Within harmonic transition-state theory on RPBE//rev-vdW-DF2, the reaction Al(N(CH3)2)(MeCp)* → Al(MeCp)* + N(CH3)2* on Al-terminated D023-ZrAl3(110) is found to have a lg(k_fwd/s⁻¹) at 200 °C of 6.5, a lg(k_fwd/s⁻¹) at 300 °C of 7.7, a lg(k_fwd/s⁻¹) at 400 °C of 8.6 and a lg(k_rev/s⁻¹) at 300 °C, site-normalised, unit coverages of 4.4.

A C atom (bonded to 4 Si at 1.84 to 1.91 Å; 3.2 Å from the defect's centre; 1.9 Å into the 4H-SiC from the interface) at a C vacancy (charge -2; 3.7 Å into the 4H-SiC from the interface) in a stack of SiO2 film on (1-100)-oriented 4H-SiC was studied in HSE (remark: one small model of the interface), where its carbon partial atomic charge (IAO scheme, ground state) equals -1.08 e.

Within optB86b-vdW on r2SCAN geometries, Pt on Al's site in V2AlC [P63/mmc] (remark: not checked against measurements) is found to have a defect formation energy of dissolved Pt, chemical potentials fixed by bulk Pt and bulk Al of -0.39 eV.

a rearranged form of bare monoclinic ZrO2(001), after adsorbing 11.2 HF per nm² (1.07 nm² cell) was studied in HSE06//r2SCAN+rVV10 (remark: a rebuilt layer, which a real surface needn't reach), where its HOMO level of the slab's upper half relative to vacuum equals -8.08 eV and its lowest empty level of the top half of the slab, measured from vacuum equals -2.46 eV.

Within PW6B95-D3(BJ)//ωB97X-D3(BJ), the gas-phase insertion Ga(CH3)3 + GeH2 → Ga(GeH2CH3)(CH3)2 is found to have a heat of reaction ΔH at 298 K of -182.8 kJ mol⁻¹.

Within LC-ωPBE-D3(BJ)/SMD//B3LYP-D4, the aqueous SiF3-OSiH3 + NH3 reaction (Si–O cleavage, SiO2 cluster model) (3 additional explicit waters, etchant concentration 1 mol/L, associative mechanism, alternative to the lowest-energy path located) (remark: this method missed its lab check; rough, as a constrained structure stands in for a saddle) is found to have a Δ‡G at 25 °C (greatest increase from the reactants or any preceding local minimum) of 42.1 kJ mol⁻¹.

An O atom (neighbours Ga at 1.86 Å (which has 4 O), Ga at 1.89 Å (4 O), Zn at 1.96 Å (4 O); 3.16 Å from the defect) at an O vacancy (charge +2; the missing O was bonded to 2 Ga and 1 Zn; nearest metals Zn at 2.7 Å, Ga at 2.7 Å, Ga at 3.1 Å, Zn at 3.7 Å and Ga at 3.8 Å) in amorphous GaZnO_x (Ga/Zn = 1/1) was studied in LAK with a full core hole on r2SCAN geometries (remark: such values missed their lab check; a learned potential made the glass), where its O K-edge XANES onset shift (same atom, with defect minus without) equals -0.30 eV and its O K-edge absorption centroid shift relative to the same atom without the defect equals -0.11 eV.

The (La_Hf + H_i) complex in ordered Hf0.5Zr0.5O2 [Pc] (polar orthorhombic phase, Hf and Zr in alternate (001) planes, charge +1, spin 1/2, about C1 symmetry, nucleus: O with 1 O at 2.07 Å, 1 Hf at 2.09 Å, 1 Zr at 2.11 Å and 1 La at 2.31 Å, with the most spin) was studied in r2SCAN on HSE06 geometries (remark: a lower, rearranged state exists), where its oxygen-17 quadrupole coupling constant (QCC) equals -7.89 MHz and its Voronoi atomic spin population ρ equals 0.483 electrons.

the gas-phase oxidative-addition pathway from Ru(CH2CHCHCH2)(CO)2 + HBr to RuH(CH2CHCHCH2)Br(CO)2 was studied in ωB97X-D3(BJ) (remark: a species has a lower, rearranged form), where its product Br-H distance for the bond that was broken equals 2.90 Å, its Mayer bond order of the broken Br-H bond in the product equals 0.00, its newly formed Ru–Br bond distance in the product equals 2.55 Å, its Mayer bond order (MBO) of the newly formed Ru–Br bond in the product equals 0.71, its newly formed Ru–H bond distance in the product equals 1.57 Å and its Mayer bond order (MBO) of the newly formed Ru–H bond in the product equals 0.86.

Al(C2H5)Cl* dissociating to Al(C2H5)* + Cl* on Al/Cu-terminated θ-CuAl2(101) was studied in r2SCAN+rVV10//rev-vdW-DF2 (remark: this method puts whole depositions too far uphill), where its reaction energy with each species adsorbed separately equals -0.18 eV.

gaseous Nb(SiCl3)(CH3)3Cl was studied in ωB97X-D3(BJ), where its dipole moment μ equals 3.77 D.

The B_i defect in orthorhombic GeAsSe [Pnna] was studied in G0W0 from r2SCAN + r2SCAN+rVV10 relaxation energies (remark: a lower state may be missing; the guest may have taken a host atom's site; a charge may not be stable; not converged with the cell's size; not checked against measurements), where its (0/+) donor level above the valence band equals 1.39 eV.

Within optB88-vdW on rev-vdW-DF2 geometries, an ordered monolayer of the phosphonic acid C7H9O3P (R-PO(OH)2 → RPO3H* + H*, R = benzyl, H* on a surface anion) on bare monoclinic WO3(001) (3.69 molecules per nm², 2 per cell) (remark: not checked against measurements; protons moved, so the layer isn't quite the equation's product) is found to have a monolayer formation energy per molecule from the uncoated substrate and the vapor (negative values favorable) of -2.64 eV.

The band of the antisymmetric deformation of CH3 bonded to In (mixed with the antisymmetric deformation of CH3 bonded to Ru; 4 modes per cell) at the reacting site after the step InMe3 → InMe2* + Me* on ruthenium(0001) carrying a quarter monolayer of oxygen in hcp hollows, (2×2) (lateral cell size 1.0 nm²) was studied in r2SCAN+rVV10 (remark: such values missed their lab check in r2SCAN+rVV10; the product may have lower forms), where its lowest harmonic frequency in the band equals 1426 cm⁻¹ and its harmonic wave number of the uppermost mode in the band equals 1435 cm⁻¹.

HCHO* → CH2* + O* on Mo(110) already carrying 3.6 × 10¹⁴ PF3/cm² (simulation cell of 1.12 nm² in the surface plane) was studied in harmonic transition-state theory on r2SCAN+rVV10//rev-vdW-DF2 (remark: the same calculation in rev-vdW-DF2 missed its lab check on clean surfaces' barriers; any barrier to entering the layer is left out), where its log10 of the reactive sticking coefficient at 300 °C, neglecting site blocking by the layer equals 0.0.

The reaction Si2H6(g) → SiH3* + SiH3* (dissociative adsorption; SiH3 goes to the Ge atom and SiH3 to the Ga atom) at the two atoms of one dimer (bare Ge and bare Ga) on H/Ge(001)-(2×1), H-covered everywhere but the reaction site (2.56 nm² slab cell) was studied in HSE06-D3(BJ)//r2SCAN+rVV10 (remark: not checked against measurements; its electronic state is in doubt), where its reaction energy ΔE, separated reactants → product equals -1.22 eV.

The Pb_Al defect in α-Al2O3 (minimum-energy configuration at every charge state) was studied in HSE (remark: the supercell may bias an open shell's anisotropy; not checked against measurements), where its defect level E(+1/0) − Ev, hydrostatic strain with ΔV/V₀ = -1.5% equals 4.242 eV, its defect level E(+1/0) − Ev, hydrostatic strain with ΔV/V₀ = +1.5% equals 4.105 eV, its (+1/0) charge transition level above the VBM at -2% biaxial strain in the (001) plane equals 4.372 eV, its (+1/0) charge transition level above the VBM at +2% biaxial strain in the (001) plane equals 3.774 eV, its ε(+1/0) − E_VBM under [100] uniaxial stress at -1% strain equals 4.206 eV and its ε(+1/0) − E_VBM under [100] uniaxial stress at +1% strain equals 4.101 eV.

An ordered monolayer of the thiol C11H22S (R-SH → RS* + H*, R = undec-10-enyl, H* on a surface anion) on clean rutile SnO2(110) (2.33 molecules/nm², 1 per cell) was studied in BEEF-vdW on rev-vdW-DF2 geometries (remark: this kind of calculation missed its lab check; sensitive to the slab's thickness; such changes were mostly too negative), where its work function change upon coating (vacuum level shift, no band bending) equals -0.85 eV.

Within DD-PBE0 on HSE06 geometries, the Mo_Ga defect in monoclinic Ga2O3 (charge +2, spin 1/2, on the Ga site with 6 O at a mean 2.00 Å, about Cs symmetry, nucleus: Ga with 4 O at 1.81 to 1.89 Å, 3.37 Å from the atom with the most spin, mean of 2 alike) is found to have an e²qQ/h for ⁶⁹Ga of 26.8 MHz and a Voronoi atomic spin population ρ of 0.007 electrons.

An O atom (bonded to 1 In and 3 Ga; 3.88 Å from the defect) at an O vacancy (charge 0; the missing O was bonded to 1 In and 2 Ga; nearest metals Ga at 1.6 Å, In at 1.7 Å, Ga at 2.2 Å, Zn at 2.9 Å and In at 3.1 Å) in amorphous In-Ga-Zn oxide (In:Ga:Zn = 2:3:1) was studied in r²SCAN (remark: such values missed their lab check; a learned potential made the glass), where its C_Q(¹⁷O) equals -1.79 MHz and its quadrupolar asymmetry parameter ηQ equals 0.59.

Within r2SCAN+rVV10, a RuAl/Hf0.5Zr0.5O2/RuAl capacitor (polar Pca2_1 (001) film, (110) electrodes, short-circuited) (10 cation planes thick, ordered alloy, CsCl-type RuAl strained to fit the film, abrupt single-domain model, polarization counted from cubic fluorite, at the interface that the polarization points toward) (remark: not checked against measurements; the film reconstructed here) is found to have an area-normalised count of contacts from film oxygen to electrode aluminum of 5.0 per nm², a closest O(film)···Al(electrode) contact of 1.83 Å, an average O(film)–Al(electrode) contact distance of 1.91 Å, an area-normalised count of contacts from film oxygen to electrode ruthenium of 7.6 per nm², a closest O(film)···Ru(electrode) contact of 2.16 Å and an average O(film)–Ru(electrode) contact distance of 2.33 Å.

Within RPBE//rev-vdW-DF2, HCOOH(ad) on a Rh(111) slab preloaded with 1.3 acac ligands per nm² (1.57 nm² cell, acac: acetylacetonate) (remark: the same calculation in rev-vdW-DF2 missed its lab check on clean surfaces) is found to have a ΔE_ads (negative for stable adsorption) of 0.05 eV.

one Na atom on free-standing monolayer 1H-MoSe2 with a vacancy of one Mo and all its six Se neighbours was studied in HSE06+rVV10 on r2SCAN+rVV10 geometries (remark: not checked against measurements; the empty opening is metastable; leaving the opening costs more), where its through-plane migration barrier across the sheet from the landing site equals 0.16 eV and its out-of-plane migration barrier through the layer, starting at the deepest site equals 0.29 eV.

Within r²SCAN, an O atom (bonded to 1 In, 2 Ga and 1 Zn; 3.00 Å from the defect) at an O vacancy holding one H (charge -1; as H on metal; the missing O was bonded to 2 Ga and 1 Zn; nearest metals Ga at 1.4 Å, Ga at 2.1 Å, Zn at 2.6 Å, Ga at 2.9 Å and Ga at 3.1 Å) in amorphous oxide with a metal composition of In:Ga:Zn = 1:2:1 (remark: such values missed their lab check; a learned potential made the glass; it may ionize in a larger cell; metals trap two of the electrons, and in HSE06 such forms are almost never as stable as charge +1) is found to have a C_Q(¹⁷O) of 2.24 MHz and a quadrupolar asymmetry parameter ηQ of 0.18.

The (In_Ga + Be_i) complex in hexagonal GaN (charge +2, Cs symmetry, local vibrational mode: the 3rd highest of 5, in a phonon gap) was studied in r²SCAN (remark: its lab check passed, but had no case like this), where its harmonic frequency ω equals 488 cm⁻¹.

P on Ge's site near the interface of pseudomorphic Si0.5Ge0.5 on Si(001) (3.5 Å into the Si0.5Ge0.5 from interface 1) was studied in HISS (remark: one site in one model; shallow levels aren't counted), where its stable charge state across the Si0.5Ge0.5 band gap equals 1 e.

Within HSE, the Ba_In defect in rhombohedral GaInZnO4 [R3m] (remark: the host's gap may be too narrow; not checked against measurements) is found to have a (−/+) transition level above the valence band of 0.82 eV and a (−/+) transition level below the conduction band of 2.24 eV.

Ta-doped InGaZnO4 (R3m, 11.1% of Ga sites substituted, 1.4×10²¹ cm⁻³) (Ga and Zn in separate layers, periodic neutral dopants, undoped r2SCAN lattice, site symmetry m) was studied in r²SCAN (remark: not checked against measurements; another form is close in energy, and other methods may prefer it), where its average linear lattice expansion if the cell were free to relax equals 0.773 %, its eigenstrain along the c axis equals 0.509 %, its lattice strain perpendicular to the c axis upon cell relaxation equals 0.905 %, its linear lattice strain per unit dopant concentration equals 5.67 Å³ and its computed band gap change due to dopant-induced lattice strain alone equals -0.083 eV.

Within r²SCAN, an In atom (bonded to 5 O at 2.00 to 2.20 Å) in amorphous oxide with a metal composition of In:Ga:Zn = 5:1:3 (quenched structure 6, no defects) (remark: such values missed their lab check, which had only other elements; a learned potential made the glass) is found to have a QCC C_Q for In-115 of -192 MHz and a quadrupolar asymmetry parameter ηQ of 0.12.

Within TASK, near-interface C_Hf in an a-HfO2/a-InGaZn4O7 stack (a-HfO2 side, 1.2 Å from interface 1, site with 5 O nearest neighbors) (remark: one site in one model; includes a wider rearrangement of the stack; involves a charge at which the stack's own anions bond to each other; the same calculation in HSE06 missed its lab check) is found to have a U_eff = E(q+1) + E(q−1) − 2E(q) at q = +1 of -1.56 eV.

Within rev-vdW-DF2, the band of the scissor of CH2 bonded to C and N (mixed with the scissor of CH2 bonded to two C; 3 modes per cell) at the reacting site after the step O-H* + SiMe3(NC4H8) → O-SiMe2(NC4H8)* + CH4 on low-cristobalite SiO2(101) (single-silanol coverage: 4.9 nm⁻²) (lateral cell size 1.6 nm²) (remark: such values missed their lab check in r2SCAN+rVV10; the product may have lower forms) is found to have a harmonic vibrational frequency (intensity-weighted average) of 1448 cm⁻¹.

Within LAK ΔSCF on r2SCAN geometries, a Ga atom (neighbours O at 1.78, 1.85, 1.86 and 1.90 Å; nearest metal Ga at 2.85 Å) in amorphous GaZnO_x (Ga/Zn = 2/1) (quenched structure 7, no defects) (remark: not checked against measurements; a learned potential made the glass) is found to have a Ga 2p BE shift vs. mean Ga BE of the defect-free film of -0.03 eV.